Calculated properties

Formula, Symmetry, System, measured, Method, Remark, Result
γ-InSe, R3m, "sheet, 1 layer", -, rev-vdW-DF2, -, hole eff. mass (directional harmonic avg.) 3.753 m_e
TiCoGe, P31m, -, -, DFT (LDA), -, D(E) averaged from about 0.4 eV below to about 0.4 eV above E_F 0.792 states/eV per atom; largest atomic spin magnetic moment 0.001 μB
ordered Hf0.5Ti0.5Si2, P2/c, -, -, DFT-PBE, -, formation energy from the elements -0.52 eV atom⁻¹
SrIrO3, Cmcm, "neutral Sr vacancy, 30-atom cell, from the pure elements", -, RPBE, doubtful: it includes the strain energy of another functional's geometry, defect formation energy 5.07 eV
PtCu3, Pmmm, "(110) surface, 4.3 Å film", -, DFT-PBE, -, surface formation energy 1.40 J/m2
anatase titanium dioxide(110) slab, I4_1/amd, thickness t = 6.7 Å, "TiO2 (anatase, I41/amd): electron affinity = 4.1 eV (conduction band minimum relative to vacuum)", DFT-PBE, -, EA 4.35 eV
Sn2Si4C5Ge, Pm, "point defect Vac_{Sn}⁰ (site 2 of 2), 24-atom supercell", -, DFT (LDA), -, D(E) averaged from about 0.4 eV below to about 0.4 eV above E_F 0.159 states/eV per atom
Pb2HfZrO6, R3m, -, -, DFT-PBEsol, -, V/N 14.4 Å3/atom